r²SCAN run on Cu3FeGeS5 (P1) finished: site magnetic moment (max.) = 3.39 μ_B, μ_0M_s = 0.00 T, ferromagnetic stabilization energy relative to the lowest competing magnetic order = -36 meV per magnetic atom
r²SCAN run on Lu3CuZn2In3 (P-62m) finished: enthalpy of formation = -0.48 eV/atom
GGA-PBE run on Nb4TcRu3 (Im-3m) finished: enthalpy of formation = -0.22 eV/atom
GGA-PBE run on HgCd2I6 (Cc) finished: D_calc = 3.24 g cm⁻³, E_hull (compound itself excluded from the hull) = 9 meV atom⁻¹, atomisation energy per atom = 1.57 eV/atom
HSE run on CsTlO (C2/m) finished: calculated bandgap = 2.19 eV
GGA-PBE run on Ti5Ga3 (I4/mcm) finished: enthalpy of formation = -0.43 eV/atom
r2SCAN+U run on Fr3NiCl5 (C2/m) finished: net magnetic moment μ = 0.00 μ_B/atom
r2SCAN+U run on Li2Co3I8 (R-3m) finished: volume = 32.1 Å^3/atom
r²SCAN run on CsMgFeTe3 (Cmcm) finished: D_calc = 4.71 g cm⁻³, E_hull (compound itself excluded from the hull) = 58 meV atom⁻¹, atomisation energy per atom = 3.07 eV/atom
r²SCAN run on LiRuWO6 (P-31c) finished: D_calc = 7.03 g cm⁻³, E_hull (compound itself excluded from the hull) = 55 meV atom⁻¹, atomisation energy per atom = 5.46 eV/atom
r²SCAN run on Ba2CaMoO6 (I4/m) finished: D_calc = 5.70 g cm⁻³, E_hull (compound itself excluded from the hull) = -48 meV atom⁻¹, atomisation energy per atom = 5.83 eV/atom
GGA-PBE run on K2CaTe2 (Ibam) finished: enthalpy of formation = -1.22 eV/atom
r²SCAN run on BaMgGe (P4/nmm) finished: enthalpy of formation = -0.64 eV/atom
r²SCAN run on ZrMn6Ge6 (P6/mmm) finished: D_calc = 7.74 g cm⁻³, E_hull (compound itself excluded from the hull) = 4 meV atom⁻¹, atomisation energy per atom = 4.00 eV/atom, DOS(EF) = 0.27 per eV per atom
r²SCAN run on LaCo2Zn2 (I4/mmm) finished: net magnetic moment μ = 0.00 μ_B/atom
r²SCAN run on LaAuSn (Pnma) finished: volume = 25.9 Å^3/atom